DFT results

PBEsol+DMFT gives a Mn-on-Fe substitution in Ba₃Fe₂InO₉ (P3̄m1) (1 out of 4) a largest long-lived d-shell local moment in the paramagnetic state of 3.405 μB and a maximum equal-time d-shell moment of 3.611 μB.
EAM (force field) predicts that a (101̄0)-oriented Ti₂PtAl₃ surface (P6₃/mmc) (thickness t = 13.4 Å) has a γ_surf of 1.05 J m⁻².
DFT-HSE06 gives La₆Bi₂AsTe₃ (P1̄) an average DOS within approximately ±0.4 eV of the Fermi level of 0.344 states/eV per atom.
PBEsol+SOC gives Fe₅Ni (C2/m) (remark: not the ground state) an average DOS within approximately ±0.2 eV of the Fermi level of 1.517 states/eV per atom, a largest on-site spin moment of 1.279 μB and a maximum absolute m_orb over all atomic sites of 0.035 μB.
PET-OMat-S (machine-learned potential) predicts that a (001)-oriented Ti₅NbAl₆ surface (Immm) (thickness t = 17.8 Å) has a γ_surf of 1.57 J m⁻².
DFT-r2SCAN gives YSc₃Al₂N₆ (P2/m) a lattice parameter a of 5.470 Å, a lattice constant b of 3.146 Å and a c of 7.700 Å.
SevenNet-0+D3(BJ) (machine-learned potential) gives ordered InTe₀.₅Se₀.₅ (P6̄m2) a Hill-averaged shear modulus GH of 9.19 GPa, a Young's modulus (Voigt–Reuss–Hill average) of 24.85 GPa, a C11 of 50.21 GPa, a C12 of 24.42 GPa, a C13 of 15.27 GPa and a C33 of 43.50 GPa.
HSEsol gives a Cd-on-Mg substitution in MgRh₃B (C2) (1 out of 6) an average DOS within approximately ±0.4 eV of the Fermi level of 0.499 states/eV per atom.
DFT-PBEsol predicts that a (100)-oriented CaNiGe surface (P4/nmm) (thickness t = 6.2 Å) has a γ_surf of 1.01 J m⁻².
DFT-r2SCAN predicts that ordered InTe₀.₇₅S₀.₂₅ (Pm) (remark: doubtful: it relaxed to a cell whose proportions differ from the given one's by over 8%) has an isotropic aggregate VP of 2.668 km s⁻¹, a polycrystalline shear wave velocity of 1.620 km s⁻¹ and a Debye temperature from elastic wave velocities of 168.6 K.
DFT-r2SCAN gives niobium monocarbide (P6̄m2) a compression modulus of 279 GPa. Experiment gives NbC (NaCl type, Fm-3m) a bulk modulus of 311 GPa.
DFT-r2SCAN gives Ba4Mg4As3PO2 (Amm2) an electron band mass of 0.23 m_0.